First-principles data

hybrid DFT (HSE06) predicts that Ti on Hf's site next to interstitial H in HfO2 (space group Pca21) (charge 0, spin 1/2, about C1 symmetry, nucleus: Hf with 7 O at 2.03 to 2.23 Å, 3.89 Å from the atom with the most spin) (remark: hardly checked against measurements for such a metal; the electron may be partly the host's own; the isotropic part lacks core polarization) has a principal ¹⁷⁷Hf hyperfine value (smallest in size) of 3.59 MHz, a principal ¹⁷⁷Hf hyperfine value (middle in size) of 3.64 MHz and a principal ¹⁷⁷Hf hyperfine value (largest in size) of 4.51 MHz.